{"compound": "a-InGaZnO (In:Ga:Zn = 5:1:6)", "system": "O atom (neighbours Zn at 1.91 Å (which has 4 O), Zn at 1.97 Å (5 O), Zn at 2.05 Å (5 O), In at 2.06 Å (5 O)), undefected host, quenched structure no. 5", "method": "r²SCAN ΔSCF", "remark": "not checked against measurements; a learned potential made the glass", "O 1s chemical shift in binding energy, referenced to the average of all O sites in the defect-free film [eV]": 0.18}
{"compound": "reaction Al(N(CH3)2)2(Cp)* → Al(N(CH3)2)(Cp)* + N(CH3)2* on Al-terminated D023-ZrAl3(110)", "method": "harmonic transition-state theory on r²SCAN+rVV10//rev-vdW-DF2", "remark": "the same calculation in rev-vdW-DF2 missed its lab check on barriers", "log10 k_fwd (s⁻¹) at 200 °C": 8.2, "log10 k_fwd (s⁻¹) at 300 °C": 9.1, "log10 k_fwd (s⁻¹) at 400 °C": 9.7, "base-10 logarithm of the per-site reverse rate constant in s⁻¹ at 300 °C and unit coverages": 2.6, "base-10 logarithm of the reactive sticking coefficient at 300 °C": 0.0}